1. a 6-layer stack of InSe in AbbA BccB AbbA BccB AbbA BccB stacking, sites lettered from the bottom, anions in capitals: rev-vdW-DF2 with spin-orbit coupling (remark: not checked against measurements) wavefunction weight on layer 5 from the bottom at the conduction band edge E_c 16 %, wavefunction weight on layer 6 from the bottom at the conduction band edge E_c 14 %